First-principles data

B2GP-PLYP-D3(BJ)//ωB97X-D3(BJ) run on gaseous SiF2, name: silicon difluoride (remark: not checked against measurements) finished: VEA = 0.13 eV, vertical detachment energy of the anion = 0.44 eV